Simulation summary

DFT (PBEsol) gives the band of the antisymmetric deformation of GeH3 bonded to Si (one mode per cell) at the reacting site after the step Ge2H6(g) → GeH3* + GeH3* (at neighbouring atoms of two dimers in one row (bare Si and bare Ge)) on Si (001) (2×1 phase, H-capped elsewhere) (simulation cell of 2.4 nm²) (remark: not checked against measurements; the product may have lower forms) an infrared intensity per cell for polarization perpendicular to the surface of 2.4 km/mol.